amorphous Al36Si34Y30 oxynitride with 11% N | r2SCAN+rVV10 (remark: a learned potential made the glass) | high-frequency dielectric constant: 3.07 | static dielectric constant (electronic + ionic): 9.06
amorphous Si74Al26 oxynitride with 37% N | r2SCAN+rVV10 (remark: a learned potential made the glass; this method failed its lab check; its conductivities tend to be low) | Allen–Feldman thermal conductivity κAF at T = 100 K: 0.468 W/mK | Allen–Feldman thermal conductivity κAF at T = 150 K: 0.726 W/mK | Allen–Feldman thermal conductivity κAF at T = 200 K: 0.920 W/mK | Allen–Feldman thermal conductivity κAF at T = 250 K: 1.06 W/mK | Allen–Feldman thermal conductivity κAF at T = 400 K: 1.32 W/mK | Allen–Feldman thermal conductivity κAF at T = 500 K: 1.41 W/mK